SiO₂/Si(001) system with nitrogen incorporation, Si atom (bonded to 2 O at 1.62 to 1.64 Å and 2 N at 1.72 to 1.74 Å; 1.2 Å into the amorphous SiO2 from the interface) in a stack
functional: HSE06 ΔSCF
remark: atoms' shifts narrowly missed their lab check; one small model of the interface; the frozen core made Si's shifts 12% too large in test molecules; includes this model's interface dipole
silicon 2p binding energy minus its average over the interior of the Si layer: 3.23 eV